Simulation summary

| Formula | Case | Functional | Strontium–hydrogen distance [Å] |
|---|---|---|---|
| gaseous SrH⁺ | singlet, cation of: strontium monohydride | ωB97X-D3(BJ) | 2.028 |